Computed values

amorphous Al2O3 with 7.2 OH/nm², full inhibitor layer of benzenethiol (bound by PhSH + OH* → C6H5S* + H2O), A = 1.11 nm², θ = 2.7 molecules nm⁻² / r²SCAN+rVV10 (remark: one patch of a glass that a learned potential made; the full layer is unfavourable at 200 °C and 100 Pa; the slab has a lower form) / mean S-Al bond length to the surface: 2.28 Å / mean Bader charge summed over the atoms of a molecule's largest adsorbed fragment: -0.76 e / inhibitor-induced change in the dipole moment of the cell, relative to the uninhibited surface, positive if its positive end points away from the surface: -0.24 e Å